According to r2SCAN, an O atom (bonded to 1 In, 1 Ga and 1 Zn; 3.56 Å from the defect) at interstitial H (charge -1; as H on metal; nearest metals Ga at 1.6 Å, In at 2.6 Å, Zn at 2.7 Å, In at 3.4 Å and Ga at 3.6 Å) in reduced-density amorphous InGaZnO4 (ρ = 4.75 g cm⁻³) (remark: not checked against measurements; a learned potential made the glass; usually not the lowest form at this charge; without the cell's charged background, about 0.2 eV higher per unit of positive charge; with the core hole its sign may differ) has an initial-state contribution to the O 1s binding energy shift from the average over O atoms in the defect-free film of 0.02 eV and an initial-state ΔBE(O 1s) vs. the same atom without the defect of 0.14 eV.

At the r2SCAN level, an O atom (bonded to 2 Ga and 1 Zn; 3.04 Å from the defect) at interstitial H (charge +1; as a hydroxyl; nearest metals Ga at 2.4 Å, Ga at 2.6 Å, Ga at 2.6 Å, Ga at 2.8 Å and Ga at 3.4 Å) in amorphous GaZnO_x (Ga/Zn = 5/1) (remark: not checked against measurements; a learned potential made the glass; includes a lasting rearrangement of the glass; without the cell's charged background, about 0.2 eV higher per unit of positive charge; with the core hole its sign may differ) shows an initial-state contribution to the O 1s binding energy shift from the average over O atoms in the defect-free film of 0.14 eV and an initial-state ΔBE(O 1s) vs. the same atom without the defect of 0.19 eV.